DFT results

MgCd<sub>2</sub>STe<sub>2</sub> in Cm, #8, (010) surface, slab thickness = 8.8 Å / PBEsol+D3(BJ) / ionization energy: 5.61 eV
Sr<sub>2</sub>SnS<sub>3</sub> in C2/c, #15, (100) surface, slab thickness = 12.6 Å / HISS / ionization energy: 3.28 eV
Cd<sub>2</sub>HgTe<sub>3</sub> in Cmc2<sub>1</sub>, #36, (110) surface, slab thickness = 13.8 Å / HSE06 / ionization energy: 5.70 eV
VPtSe4, sheet / GAM (remark: doubtful) / ionization energy: 4.82 eV
Cs<sub>2</sub>CdAsH in P2<sub>1</sub>/m, #11, (100) surface, slab thickness = 14.5 Å / PBEsol / ionization energy: 2.27 eV
MgAg<sub>2</sub>SiSSe<sub>3</sub> in Cm, #8, (010) surface, slab thickness = 16.2 Å / N12-SX / ionization energy: 6.16 eV
HfSn<sub>2</sub>S<sub>3</sub>Se<sub>3</sub>, lead on the tin site (Pb<sub>Sn</sub>) (next to 4 S and 2 Se) in a sheet, doped with 25% lead / HSE06 / ionization energy: 6.65 eV
lapieite (CuNiSbS<sub>3</sub>), (001) surface, slab thickness = 12.1 Å / HISS / ionization energy: 6.11 eV